With r²SCAN+rVV10 shifted to the HSE06 gap, we obtain for FrTl2Cl3 in I4/mmm a refractive index at 589 nm (across c) of 1.94 and a refractive index at 589 nm (along c) of 1.96.
Calculations on TlSc2IO8 in Cmmm with r2SCAN yield a distance to the next valence band of 0.19 eV.